{"formula": "CaGaF₅", "sg": "P2₁2₁2₁", "xc": "r2SCAN", "calculated direct gap E_g^dir [eV]": 6.96}
{"formula": "RbCaScF₆", "sg": "Imma", "xc": "r²SCAN shifted to the HSE06 gap", "direct-transition absorption onset at α = 1 × 10⁴ cm⁻¹ [eV]": 8.34, "calculated absorption onset relative to the band gap [eV]": 0.24, "direct-transition absorption onset at α = 10 × 10⁴ cm⁻¹ [eV]": 8.96, "589 nm absorption coefficient due to k-conserving transitions [per μm]": 0.00, "ideal PCE at 0.5 μm absorber thickness (direct transitions only) [%]": 0.0}
{"formula": "RaSeF₆", "sg": "R3̄m", "xc": "r2SCAN", "minimum Se–F interatomic distance [Å]": 1.94, "minimum Ra–F interatomic distance [Å]": 2.87}
{"formula": "ordered BCl₂I", "sg": "Pm", "xc": "r²SCAN+rVV10", "energy above the convex hull [meV per atom]": 24, "cohesive energy [eV per atom]": 3.38, "mass density [g/cm³]": 2.74, "SOC-corrected formation energy [eV per atom]": -0.775}
{"formula": "Rh₂TaSi", "sg": "I4/mmm", "xc": "r2SCAN", "real dielectric function ε_1(633 nm)": 8.0, "imaginary permittivity ε″ at 633 nm": 23}
{"formula": "Ca₃Rh₄Ga₂", "sg": "C2/m", "xc": "r2SCAN", "reflectivity for light of wavelength 450 nm [%]": 52, "reflectivity for light of wavelength 550 nm [%]": 50, "reflectivity for light of wavelength 633 nm [%]": 53, "reflectivity for light of wavelength 650 nm [%]": 53}
{"formula": "Sc₄Sb₂AsTe", "sg": "P2/m", "xc": "r2SCAN", "density of states at the Fermi energy including spin-orbit interaction [per eV per atom]": 0.29}
{"formula": "Sr₂CaUO₆", "sg": "P2₁/c", "xc": "r²SCAN shifted to the HSE06 gap + SOC", "n(589 nm) at 17° from c": 1.93, "index of refraction along b at a wavelength of 589 nm": 1.94, "refractive index for 589 nm light polarised at an angle of 18° to the a-axis": 1.95}
{"formula": "Li₂MnCrSe₄", "sg": "P2/m", "xc": "r2SCAN", "magnetization [T]": 0.54, "spin polarisation at the Fermi level [%]": 100}
{"formula": "Y₃Au₇Ga₄", "sg": "C2/m", "xc": "r2SCAN", "plasma frequency [eV]": 3.61, "rms Fermi velocity ⟨v_F²⟩^(1/2) [×10⁵ m/s]": 4.83, "ρ_0λ product [×10⁻¹⁶ Ω m²]": 19.5, "minimum plasma energy ħω_p [eV]": 2.80, "largest principal plasma frequency [eV]": 4.55, "ρλ product along the best axis [×10⁻¹⁶ Ω m²]": 12.3}
{"formula": "As₃Se₂", "sg": "R3̄m", "xc": "r²SCAN+rVV10", "volume-normalised absorption cross-section of a small spherical particle in water over 400–700 nm [μm²/μm³]": 6.2, "volume-normalised absorption cross-section of a small spherical particle in water over 700–1350 nm [μm²/μm³]": 6.3}
{"formula": "V₄Mn₃Fe", "sg": "Pmmm", "xc": "r2SCAN", "real dielectric function ε_1(633 nm)": 6.8, "imaginary permittivity ε″ at 633 nm": 19}